Computed values

When tetragonal LiYOTe (space group P4/nmm) is calculated with DFT (r2SCAN), the Vzz at the Li nucleus is -0.054 ×10²¹ V/m², the asymmetry parameter of the electric field gradient at Li is 0.00, the unsigned quadrupole coupling constant (QCC) of Li is 0.052 MHz, the highest nuclear quadrupole resonance frequency of lithium is 0.026 MHz, the Vzz at the Y nucleus is 9.51 ×10²¹ V/m² and the asymmetry parameter of the electric field gradient at Y is 0.00.
When Nb6VCu (space group I4/mmm) is calculated with DFT (r2SCAN), the magnetization M is 0.00 μB/atom.